First-principles data

Q: What does r2SCAN+rVV10 give for the reaction AlMe2(OiPr) → AlMe(OiPr)* + Me* (dissociative adsorption) on clean anatase TiO₂(101) (in-plane supercell area of 1.16 nm²) (remark: this method missed its lab check on barriers; a lower path may exist)?
A: The transition-state energy above the adsorbed reactants is 0.81 eV, the ΔE‡ relative to separated reactants is -1.90 eV and the barrier ΔE‡ to the back reaction is 1.04 eV.

Task: estimate the RPBE on r2SCAN geometries result for scandium diffusing by the vacancy mechanism in RhAl in No. 221 (on the Al sublattice, in a pair with one Al vacancy) (remark: not checked against measurements; activation energies built on it missed their lab check).
Answer: migration barrier in all three dimensions 2.04 eV and highest saddle-point energy for solute jumps, relative to the most stable solute–vacancy pair 2.04 eV

Task: estimate the rev-vdW-DF2 result for the band of the rock of CH3 bonded to N (the highest in wavenumber of 3 such; 3 modes per cell) at the reacting site after the step Hf-O-H* + Hf(NMe2)4 → Hf-O-Hf(NMe2)3* + HNMe2 (earlier: HfCl4 binds at O-H and loses Cl as HCl, then H2O replaces the grafted group's Cl with OH, releasing HCl (three times)) on (101)-oriented alpha-cristobalite SiO₂ with 4.9 Q3 Si-OH surface sites per nm² (in-plane cell area of 1.6 nm²) (remark: not checked against measurements; the product may have lower forms).
Answer: infrared intensity per cell for polarization perpendicular to the surface 35 km/mol

Task: estimate the TASK on r2SCAN geometries result for CdTe (space group F-43m) doped with 4.5×10²⁰ cm⁻³ N occupying 3.12% of the Te sublattice (periodically repeated neutral impurity, at the pure host's r2SCAN+rVV10 lattice constants, SOC not included) (remark: the same calculation in HSE06 missed its lab check).
Answer: rigid-band blue shift of the absorption edge of the undoped host at the same hole density 0.241 eV, Drude effective mass for an equal density of holes in the rigid bands of the undoped host 0.619 m_e and unscreened plasma energy of the undoped host in the rigid-band approximation at the same hole concentration 1.00 eV

Task: estimate the HSE result for Au on Si's site in zinc-blende SiGe in F-43m (an ordered alloy, charge 0, spin 1/2, about Cs symmetry, nucleus: Au with 4 Ge at 2.43 to 2.51 Å, part of the defect, 2.5 Å from the atom with the most spin) (remark: not the lowest state that a search found; the ground state is unsure; sensitive to the k-mesh).
Answer: site spin magnetisation (Voronoi-cell integration) 0.165 electrons, local s-channel spin population (PAW-sphere projection) -0.003 electrons, spin-up minus spin-down p occupation in the atom's PAW sphere 0.067 electrons and d contribution to the site's PAW-sphere spin magnetisation 0.043 electrons

Q: What does r2SCAN+rVV10 give for an O atom (bonded to 3 Ga of the surface) of reacted N2O (split into N2 (with no bond to the surface) and O (on Ga)) on clean GaAs(110) surface (surface coverage 0.74 nm⁻²) (remark: other products may be lower)?
A: The minimum adsorbate–substrate bond length d(O–Ga) is 1.89 Å, the longest O–Ga(surf) bond length is 2.01 Å and the Δz above the uppermost heavy atom of the adsorbate-free surface is -0.9 Å.

Task: estimate the rev-vdW-DF2 result for a bilayer of GaSe-type Ga2SSe (S-Ga-Ga-Se from the bottom) midway between AbbA BccB and AbbA CaaC stacking (registry given bottom first, anions in caps) (remark: not checked against measurements).
Answer: ΔV (top vacuum − bottom vacuum) 501.9 mV

Task: estimate the rev-vdW-DF2//r2SCAN+rVV10 result for the reaction Zr(C2H5)2* + F* + Zn(C2H5)2(g) → Zr(C2H5)3* + ZnF(C2H5)(g) at a top Zr atom (originally bonded to 6 F) on non-crystalline ZrF₄ (surface area of 1.39 nm² per cell) (remark: not checked against measurements; one site of one small amorphous model).
Answer: energy of reaction for ligand uptake 1.53 eV